Simulation summary

[HSE06] Sc₃InS (Pm3̄m) (remark: doubtful: it includes the strain energy of another functional's geometry): ΔH_f = -1.01 eV per atom
[HSE06] Hf₂MoN (Immm) (remark: doubtful: it includes the strain energy of another functional's geometry): ΔH_f = -0.63 eV per atom